Simulation summary

* orthorhombic Nb-Pd compound Nb5Pd [Cmmm], +2% biaxial (010) strain at constant perpendicular cell length: LDA density of states within about 0.2 eV of the Fermi energy 0.931 states/eV per atom
* tetragonal Pd5GaP (palladium gallium phosphide) [P4/mmm]: rev-vdW-DF2 density of states within about 0.2 eV of the Fermi energy 0.122 states/eV per atom
* orthorhombic W-Au compound WAu [Cmme], same cell size and shape as NbAu: LDA density of states within about 0.2 eV of the Fermi energy 0.670 states/eV per atom, average Fermi velocity 5.381 10⁵ m/s
* fluorite-type CoSi2 [Fm-3m], +2% biaxial strain in the (111) plane, other dimensions held: PBEsol density of states within about 0.2 eV of the Fermi energy 0.362 states/eV per atom, average Fermi velocity 7.174 10⁵ m/s, intraband plasma frequency ωp (isotropic average) 6.270 eV, ab-plane unscreened plasma frequency 6.243 eV, unscreened plasma frequency along c 6.323 eV, ρ × λ (directional average) 9.478 10⁻¹⁶ Ω m² [measured: unstrained CoSi2 (Fm-3m): plasma energy 5.8 eV (optical)]
* cubic Ta-Ru compound Ta3Ru [Fm-3m]: r2SCAN density of states within about 0.2 eV of the Fermi energy 0.596 states/eV per atom, average Fermi velocity 5.180 10⁵ m/s, Voigt–Reuss–Hill shear modulus 84.64 GPa, E_VRH 227.1 GPa, stiffness matrix element C11 383.3 GPa, stiffness matrix element C12 166.1 GPa
* rhombohedral BaMgF2 (barium magnesium fluoride) [R-3m]: PBEsol density of states within about 0.2 eV of the Fermi energy 0.123 states/eV per atom, Voigt–Reuss–Hill shear modulus 16.81 GPa, E_VRH 44.71 GPa, stiffness matrix element C11 67.18 GPa, stiffness matrix element C12 33.89 GPa, stiffness matrix element C13 31.50 GPa
* VMoSiGe [Pmm2]: HSE06 (remark: doubtful: it relaxed to a cell whose proportions differ from the given one's by over 8%) density of states within about 0.2 eV of the Fermi energy 0.398 states/eV per atom
* rhombohedral La2FeZnO6 (lanthanum iron zinc oxide) [R-3], pressurized to 20 GPa: PBEsol density of states within about 0.2 eV of the Fermi energy 0.502 states/eV per atom, spin polarisation in the vicinity of the Fermi level -100 %, max. atomic spin moment ms 1.580 Bohr magnetons